Simulation summary

| Compound | Symmetry | Method | Result |
|---|---|---|---|
| Nb14RuPd | Cmmm | DFT-r2SCAN | worst-axis ρ0λ 11.5 ×10⁻¹⁶ Ω m² |
| Rh₃Ni | Pmmm | DFT-r2SCAN | worst-axis ρ0λ 5.59 ×10⁻¹⁶ Ω m²; transport spin polarization Pt -22 % |